{"compound": "monoclinic C₆N₄ (tetracyanoethylene)", "space_group": "P2₁/c", "method": "r²SCAN+D3(BJ)", "calculated band gap [eV]": 2.29}